DFT results

Compound	Symmetry	Case	Method	Remark	Electron affinity [eV]
HfZrS2Se2	Pm	sheet, 2 layers	HSE06+D3(BJ)	doubtful	4.9
Mg2TaN3(110) surface	C2/c, #15	d_slab = 5.0 Å	BLYP	-	2.3